Calculated properties

| crystal | space group | functional | result |
|---|---|---|---|
| NiIr4CuGa2 | P4/mmm | r2SCAN | principal EFG component V_zz at the Ir site 3.56 ×10²¹ V/m²; iridium electric field gradient (EFG) asymmetry parameter 0.57 |
| K₃Ir₂H₉ | P6₃/mmc | r2SCAN | principal EFG component V_zz at the Ir site -21.8 ×10²¹ V/m²; iridium electric field gradient (EFG) asymmetry parameter 0.00; unsigned quadrupole coupling constant (QCC) of Ir 431 MHz; position of the highest-frequency peak in the iridium NQR spectrum 215 MHz |
| BaPtIn | C2/m | r2SCAN | principal EFG component V_zz at the Pt site 32.1 ×10²¹ V/m²; platinum electric field gradient (EFG) asymmetry parameter 0.19 |
| ordered Mg₀.₇₅Hg₀.₂₅Se | Pmn2₁ | r2SCAN+rVV10 | principal EFG component V_zz at the Hg site 0.53 ×10²¹ V/m²; mercury electric field gradient (EFG) asymmetry parameter 0.74; unsigned quadrupole coupling constant (QCC) of Hg 4.99 MHz; position of the highest-frequency peak in the mercury NQR spectrum 2.72 MHz |
| Au₂MnAl | P4/mmm | r2SCAN | principal EFG component V_zz at the Au site -9.44 ×10²¹ V/m²; gold electric field gradient (EFG) asymmetry parameter 0.74; unsigned quadrupole coupling constant (QCC) of Au 125 MHz; position of the highest-frequency peak in the gold NQR spectrum 67.8 MHz |
| Sc₂Ni₂Pt | P4/mbm | r2SCAN | principal EFG component V_zz at the Pt site 25.4 ×10²¹ V/m²; platinum electric field gradient (EFG) asymmetry parameter 0.00 |
| Ni3IrGe4 | Pm | r2SCAN | principal EFG component V_zz at the Ir site 12.8 ×10²¹ V/m²; iridium electric field gradient (EFG) asymmetry parameter 0.45; unsigned quadrupole coupling constant (QCC) of Ir 252 MHz; position of the highest-frequency peak in the iridium NQR spectrum 130 MHz |
| Sr₅Pd₂Sn | I4/mcm | r2SCAN | principal EFG component V_zz at the Pd site -7.01 ×10²¹ V/m²; palladium electric field gradient (EFG) asymmetry parameter 0.04; unsigned quadrupole coupling constant (QCC) of Pd 112 MHz; position of the highest-frequency peak in the palladium NQR spectrum 33.5 MHz; principal EFG component V_zz at the Sn site 1.23 ×10²¹ V/m²; tin electric field gradient (EFG) asymmetry parameter 0.00 |
| Rb₂PbHgO₄ | C2 | r2SCAN | principal EFG component V_zz at the Hg site -51.9 ×10²¹ V/m²; mercury electric field gradient (EFG) asymmetry parameter 0.01; unsigned quadrupole coupling constant (QCC) of Hg 486 MHz; position of the highest-frequency peak in the mercury NQR spectrum 243 MHz |
| LaOsSi | P4/nmm | r2SCAN | principal EFG component V_zz at the Os site 16.5 ×10²¹ V/m²; osmium electric field gradient (EFG) asymmetry parameter 0.00 |
| Ag8AuZn2 | C2/m | r2SCAN | principal EFG component V_zz at the Au site -7.21 ×10²¹ V/m²; gold electric field gradient (EFG) asymmetry parameter 0.26; unsigned quadrupole coupling constant (QCC) of Au 95.4 MHz; position of the highest-frequency peak in the gold NQR spectrum 48.2 MHz |
| Ti₂Ir₅Pt | Pbam | r2SCAN | principal EFG component V_zz at the Pt site -3.00 ×10²¹ V/m²; platinum electric field gradient (EFG) asymmetry parameter 0.08 |